Calculated properties

[RPBE ΔSCF on r²SCAN+rVV10 geometries] bare (110)-oriented tantalum surface, surface Ta atom (bonded to 10 Ta, and to N of the adsorbate; 0.3 Å above the adsorbate-free surface's top heavy atom; one of 4 alike) beside the adsorbed product of the step Hf(NMe2)4 → Hf(NMe2)3* + NMe2*, surface coverage 0.81 nm⁻² (remark: its lab check passed, but had no case like this; the product may have lower forms): binding energy of the Ta 4f7/2 photoemission line (zero at the Fermi level, calibrated using one measured line) = 22.13 eV, tantalum 4f7/2 core-electron binding energy shift (ΔCEBE) from the same level in the substrate = 0.56 eV
[RPBE ΔSCF on r²SCAN+rVV10 geometries] clean cubic TaN(100) in a distorted geometry, surface Ta atom (bonded to 5 N and H; 0.7 Å below the adsorbate-free surface's top heavy atom) beside intact adsorbed Ta(NMe2)5, surface coverage 0.65 nm⁻² (remark: its lab check passed, but had no case like this; the thin slab distorts; the surface is metastable, as it has a lower form; partly dissociated, with a bond stretched by over 18%; the slab is probably too thin, so it may be 0.4 eV off; its calibration, in a metal, may not carry over): binding energy of the Ta 4f7/2 photoemission line (zero at the Fermi level, calibrated using one measured line) = 23.79 eV